DFT results

Crystal  Symmetry  System  measured  Theory  Remark  Electron band mass [m₀]
Br1 I2  #5  ε_[100] = +0.5%, uniaxial  -  SOGGA  -  0.71
As1 Cs1 Na2  #166  -  -  HSEsol  -  0.13
Ba1 La2 O5 Pd1  #127  -  -  AM05  doubtful  3.49
C12H32N2O9  #5  -  -  HSE03  -  2.98
C2 N4 O4 S3  #15  -  -  optB88-vdW  -  3.76
Mg7 Pb1 S6 Se2  #156  in the CdMg7S6Se2 lattice  -  HSE06  -  1.15
Ba1 Cl1 Lu1 Te2  #123  -  -  TASK  -  0.29
AuGaSTe  Cc  -  -  LAK  -  0.39
CsNa2Bi  Fm-3m  on the lattice of CsNa2Sb  -  PBEsol+D3  -  0.04
C28H24N2O4S4  #2  under an applied pressure of 1.5 GPa  -  HSEsol  -  1.65
Se4 Sr1 Y2  #10  -  -  GLLB-SC  -  0.48
Hg1 Rb2 Se2  #12  -  -  r2SCAN  -  0.38
Li2 Se5 Sr2 Ti1  #12  -  -  r2SCAN  doubtful  0.67
C2H7N3S2  #2  -  -  LDA  -  2.33
RbIn3I4  Cmmm  -  -  r2SCAN  doubtful  0.32
In1 O6 Sc3  #146  -  -  PBEsol  -  0.58
Ga1 In1 Mg1 O6 Si1  #146  -  -  BEEF-vdW  -  0.30
Fe2 Ge1 Zr1  #225  -  -  r2SCAN  doubtful  1.10
C7H10O5  #1  -  -  r2SCAN  doubtful  4.84
C20Br14N4  P-1  at 3 GPa  -  r2SCAN  -  1.60
ramsdellite TiO2  -  ε_[010] = +1.5%, uniaxial  unstrained TiO2 (anatase, I41/amd): electron mass 1 m_e (single crystal)  HSE06  -  2.44
Ge2 In3 O14 Sr3 Ta1  #150  -  -  WC  -  0.39
Br1 H1 O1 Sr1  #186  -  -  r2SCAN  -  0.36
Hg3 Mg1 S4  #38  -  -  r2SCAN  -  0.07